Computed values

- amorphous InGaZnO4 of low density (5.24 g/cm³), O atom (neighbours Ga at 1.81 Å (which has 4 O), Ga at 1.84 Å (4 O), Zn at 2.01 Å (4 O)), defect-free, quenched sample 8, 1 eV broadening, energy scale calibrated to ZnO's measured peak: r²SCAN with a full core hole (remark: such values missed their lab check; a learned potential made the glass) onset of the O K-edge absorption (where the cross-section reaches 0.25 Mb) 532.74 eV, centroid of the O K-edge absorption (over 528 to 548 eV) 538.81 eV, peak energy of the O K-edge absorption (1st of 2 peaks) 535.2 eV, peak energy of the O K-edge absorption (2nd of 2 peaks) 546.5 eV